{"compound": "baddeleyite-type hafnium dioxide", "system": "complex formed by an O vacancy defect and S substituting for O, O sites: CN = 3 to Hf, d_avg = 2.08 Å, and CN = 3 to Hf, d_avg = 2.08 Å, M = 0 μB (q = 0), 1 μB (q = -1), metastable at q = 0", "method": "DFT-HSE06", "remark": "one charge is never the lowest (negative U); such barriers missed their lab check, and real ones can be far lower", "classical barrier to electron trapping by the defect in charge state 0, from configuration-coordinate curves [eV]": 0.06}
{"compound": "alpha-aluminium oxide", "space_group": "R-3c, rhombohedral", "system": "complex formed by an O vacancy defect and Ge substituting for Al, total magnetization (μB): 0 for q = +3, 1 for q = +2, metastable minimum for q = +3", "method": "DFT-r2SCAN", "remark": "one charge is never the lowest (negative U); the pair isn't bound at some charges; such barriers missed their lab check, and real ones can be far lower", "classical barrier for hole capture at charge state +2 (configuration-coordinate diagram) [eV]": 0.01, "Marcus barrier height for hole trapping at the defect with charge +2 [eV]": 0.01}
{"compound": "zinc telluride", "system": "Sn substituting for Zn, net spin moment: 1 μB for charge +1, 0 μB for charge 0", "method": "DFT-r2SCAN", "remark": "such barriers missed their lab check, and real ones can be far lower", "classical barrier to electron trapping by the defect in charge state +1, from configuration-coordinate curves [eV]": 0.59, "nonradiative electron capture barrier in the Marcus approximation, charge state +1 before capture [eV]": 0.62, "classical barrier for hole capture at charge state 0 (configuration-coordinate diagram) [eV]": 0.43, "Marcus barrier height for hole trapping at the defect with charge 0 [eV]": 0.32}
{"compound": "β-Ga2O3", "space_group": "C2/m", "system": "C on O's site next to interstitial H, on the O site with 3 Ga neighbours at a mean 1.91 Å, net spin 1 μB at charge 0 and 0 μB at charge -1", "method": "DFT-r2SCAN", "remark": "one charge is never the lowest (negative U); the host also self-traps holes; such barriers missed their lab check, and real ones can be far lower", "classical barrier for hole capture at charge state -1 (configuration-coordinate diagram) [eV]": 0.18, "Marcus barrier height for hole trapping at the defect with charge -1 [eV]": 0.12}